Simulation summary

- Ba4HgCdSn2 (R-3m), (10-10) face, 3.5 Å thick layer: PBE surface energy per unit area 0.46 J m⁻²
- TaSTe (R3m), ultrathin sheet, 3L: PBE+D3(BJ) cleavage energy E_cl 0.65 J m⁻²
- CrGaS2Br2 (Pmm2): rev-vdW-DF2 maximum atom-resolved spin moment 2.840 μB
- ScS, slab model of the (001) surface, around 8 angstroms thick, outermost scandium swapped out for yttrium: LDA electron work function 2.61 eV
- ordered Hf0.5Ti0.5C (P4/mmm), (110) face, 11.2 Å thick layer: PBE density of electronic states g(E) within roughly 0.2 eV on either side of the Fermi level 0.188 states/eV per atom
- Ga3P2As (P3m1), (11-20) surface, 5.8 Å film: HSE06@PBE ionization potential 5.67 eV
- Co2FeAl (Fm-3m), Ga substituting for Fe, 1 in 8: PBEsol ΔE_sub -0.37 eV
- alpha-Si3N4, substitutional carbon on the nitrogen site (site 2 of 4), 1 out of 16: PBE a-axis length 7.903 Å, unit-cell parameter c 5.600 Å, ⟨d_NN⟩ (dopant site, 3-fold coordination) 1.822 Å, change in average atomic volume 1.151 %
- AgAl3 (C2/m), (010) face, 7.4 Å thick layer: PW91 (remark: doubtful: it includes the strain energy of another functional's geometry) surface energy per unit area 0.79 J m⁻²
- ordered HfSe1.5S0.5, ultrathin sheet: WC (remark: doubtful: it includes the strain energy of another functional's geometry) alloy formation energy referenced to the corresponding HfSe2 and HfS2 sheets 1.419 meV per atom
- ordered W0.5Mo0.5N (P3m1), (11-20) face, 5.8 Å thick layer: PBE ionization potential 3.86 eV
- Pb3SnSeTe3 (P4/mmm), (110) surface, 16.1 Å film: r2SCAN (remark: doubtful: it includes the strain energy of another functional's geometry) surface energy per unit area 0.14 J m⁻²